K<sub>2</sub>IrF<sub>6</sub> in P-3m1, trigonal
functional: r2SCAN+D3(BJ)
largest spin moment on one atom: 0.602 μB

Mo2CoNi in P4/mmm, neutral Ni vacancy, 32-atom cell, from the pure elements
functional: r2SCAN+rVV10
defect formation energy: 2.51 eV

Ge3SeTe2 in P3m1
functional: r²SCAN
computed smallest direct gap: 0.830 eV

Cs<sub>2</sub>Rb<sub>3</sub>CuSb<sub>2</sub> in R3m, rhombohedral
functional: SevenNet-0 (machine-learned potential)
volume: 42.4 Å³ per atom

Sr<sub>2</sub>Pt<sub>2</sub>In in C2/c, monoclinic, (100) facet, 19.9 Å film
functional: HSE06
remark: doubtful: it includes the strain energy of another functional's geometry
surface energy: 0.81 J/m²

Zr<sub>2</sub>TaSiC<sub>4</sub> in P3m1, trigonal, (11-20) facet, 6.8 Å film
functional: GGA-PBEsol
remark: doubtful: the gap is so narrow that the bands may be crossed or inverted
computed smallest direct gap: 0.080 eV

GeSi<sub>7</sub> in R-3m, rhombohedral, As atom occupying a Si lattice site (next to 6 Si), 1 in 28
functional: HSE06
density of states within about 0.4 eV of the Fermi level: 0.363 states/eV per atom

Cd<sub>4</sub>OF<sub>6</sub> in P4<sub>2</sub>/nmc, tetragonal
functional: r²SCAN
computed widest gap near the Fermi level: 2.499 eV
computed gap between filled and empty levels: 2.499 eV

RhNi<sub>3</sub>, (100)-cut slab, about 8 Å thick ({0001} on the underlying hexagonal axes), with Pd for the outermost Ni
functional: r²SCAN
work function: 5.18 eV

TaCo<sub>3</sub>Al<sub>2</sub> in P4/mmm, tetragonal
functional: N12
volume: 12.0 Å³ per atom

CdHgZn2S4 in Pm, Al substituting for Cd, 1 in 4
functional: r2SCAN+rVV10
remark: doubtful: it includes the strain energy of another functional's geometry
substitution energy: -0.23 eV

Cs<sub>2</sub>In<sub>2</sub>As<sub>2</sub>O in C2/m, monoclinic, S atom occupying an As lattice site, 1 in 8
functional: N12
remark: doubtful: it includes the strain energy of another functional's geometry
substitution energy: -0.39 eV

ScTi<sub>7</sub>In<sub>2</sub>C<sub>4</sub>P<sub>2</sub> in P3m1, trigonal, middle pair
functional: r²SCAN
density of states within about 0.4 eV of the Fermi level: 0.467 states/eV per atom

Au<sub>2</sub>AlGaS<sub>4</sub> in I222, orthorhombic
functional: r2SCAN+D3(BJ)
hole mass (harmonic mean over directions): 0.289 m_e
shear modulus (Hill average): 18.31 GPa
Young's modulus (Hill average): 46.25 GPa
energy of mixing from AuAlS2 and AuGaS2 in the Ibam structure: 2.312 meV/atom
Poisson's ratio (Hill average): 0.263

Y3Pd2Sn3 in P-62m, (10-10) surface, 6.5 Å film
functional: HSE06
computed band gap: 0.00 eV

MgScAu<sub>2</sub>Si<sub>2</sub> in P-6m2, hexagonal, (11-20) facet, 6.3 Å film
functional: HSEsol+SOC
computed band gap: 0.00 eV